At the GGA-PBEsol level, BaCa₂Zn₁₁ [Immm] shows a mean Ba–neighbor distance (17 nearest neighbors) of 3.430 angstrom.
According to GGA-PBEsol, Ba₂CaZn₁₁ [Immm] has a mean Ba–neighbor distance (17 nearest neighbors) of 3.578 angstrom.